First-principles data

With r2SCAN, we obtain for a sheet of stannic sulfide a CBM depth below vacuum of 5.24 eV.